## Ba2SeH2 (I4/mmm)
GGA-PBEsol results
static dielectric constant ε0: 13.1